Computed values

Task: estimate the DFT (LDA) result for Cd<sub>2</sub>SeTe(11-20) (P3m1) (8.8 Å thick layer).
Answer: ⟨d<sub>NN</sub>⟩ 2.611 Å, film thickness measured between the outermost atomic centers 7.392 Å and shortest nearest-neighbor distance 2.542 Å

As measured, FeB (Pnma) has a saturation moment per atom of 0.56 μB (FeB type, bulk magnetic measurements).
Task: estimate the DFT-PBEsol result for beta-iron monoboride.
Answer: magnetic moment per atom 0.58 μ_B/atom

Q: What does DFT-r2SCAN give for Si2CGe (R3m)?
A: The DOS within ~0.4 eV of E<sub>F</sub> is 0.157 states/eV per atom.

Task: estimate the CHGNet 0.3.0 (machine-learned potential) result for GaAlN<sub>2</sub>(11-20) (R3m) (6.3 Å thick layer).
Answer: surface energy 1.33 J/m^2

Q: What does DFT-r2SCAN give for InAl<sub>2</sub>N<sub>2</sub>P (P3m1)?
A: The DOS within ~0.4 eV of E<sub>F</sub> is 0.057 states/eV per atom.

Q: What does MACE-MPA-0 (machine-learned potential) give for a neutral W vacancy in TaWS3Se (P3m1) (24-atom cell, from the pure elements) (remark: doubtful: it includes the strain energy of another functional's geometry)?
A: The formation energy is 3.39 eV.

Q: What does DFT-PBEsol give for PdNiGeSi(1 0 0) (Pmn2<sub>1</sub>) (10.3 Å thick layer)?
A: The ⟨d<sub>NN</sub>⟩ is 2.331 Å, the film thickness measured between the outermost atomic centers is 8.692 Å and the shortest nearest-neighbor distance is 2.272 Å.

Task: estimate the MS2 result for Na2RuO3 (C2/m) (remark: doubtful: it includes the strain energy of another functional's geometry).
Answer: formation energy from the elements -1.48 eV atom⁻¹